## diamond cubic Si in Fd-3m, Ir on Si's site, net spin 1 μB at charge 0 and 0 μB at charge -1
HSE results
remark: such values missed their lab check
energy released on relaxing charge state 0 from the equilibrium geometry of charge state -1 to its own: 0.15 eV
Huang–Rhys factor in charge state 0, starting from the geometry of charge state -1: 8.8
effective phonon energy at charge 0, 0/-1 configuration coordinate: 17 meV
energy released on relaxing charge state -1 from the equilibrium geometry of charge state 0 to its own: 0.16 eV
Huang–Rhys factor in charge state -1, starting from the geometry of charge state 0: 9.3
effective phonon energy at charge -1, 0/-1 configuration coordinate: 17 meV